Computed values

Mg6S2Te3Se [P1]
functional: r²SCAN
electron band mass: 0.22 m_0